- amorphous oxide of Ga and Zn in the atomic ratio 2:1, O atom (neighbours Ga at 1.83 Å (which has 4 O), Ga at 1.90 Å (3 O), Zn at 2.09 Å (4 O); 2.79 Å from the defect) at interstitial H (charge -1; as H on metal; nearest metals Ga at 1.6 Å, Ga at 2.7 Å, Zn at 3.0 Å, Zn at 3.0 Å and Ga at 3.1 Å): HSE06 on r²SCAN geometries (remark: such values missed their lab check; a learned potential made the glass; usually not the lowest form at this charge) C_Q(¹⁷O) 5.48 MHz, electric-field-gradient (EFG) asymmetry η 0.76
- amorphous Ga-Zn oxide (Ga:Zn = 1:1), O atom (bonded to 1 Ga and 2 Zn; to 1 Ga and 3 Zn without the defect; 3.28 Å from the defect) at an O vacancy (charge +2; the missing O was bonded to 2 Ga and 2 Zn; nearest metals Ga at 1.9 Å, Zn at 2.2 Å, Zn at 2.3 Å, Ga at 3.3 Å and Zn at 3.6 Å): r²SCAN (remark: such values missed their lab check; a learned potential made the glass; includes a lasting rearrangement of the glass; the sign means little, as η is near 1) C_Q(¹⁷O) 3.88 MHz, electric-field-gradient (EFG) asymmetry η 0.98